DFT results

| Crystal | Symmetry | Theory | Bulk modulus [GPa] |
|---|---|---|---|
| monoclinic Nb₆Pt₃CuNi₂ | C2/m | PET-OMat-S (machine-learned potential) | 193 |